Calculated properties

According to HSE, KAlSTe [#24] (fixed AgAlSTe cell) has a calculated minimum vertical band gap of 3.313 eV and a directional harmonic mean hole mass ⟨1/mh*⟩⁻¹ of 1.154 m_0. According to DFT-LDA, CsNa2As [#160] has an average DOS within approximately ±0.2 eV of the Fermi level of 0.295 states/eV per atom and a mean Fermi speed of 1.285 10⁵ m/s. According to MACE-MPA-0 (machine-learned potential), Ir2Ni2GeSi [P4mm] has a polycrystalline shear modulus in the Voigt-Reuss-Hill approximation of 50.23 GPa, a modulus of elasticity (Hill average) of 140.1 GPa, an elastic constant C11 of 277.7 GPa, an elastic constant C12 of 220.4 GPa, an elastic constant C13 of 163.8 GPa and an elastic constant C33 of 349.8 GPa. At the rev-vdW-DF2 level, 3R-NbS2 (+3% strain applied along the [11-20] axis) shows a mean Fermi speed of 2.254 10⁵ m/s, a strain-induced change in total energy of 7.452 meV/atom and a uniaxial normal stress (compression negative) of 4.139 GPa.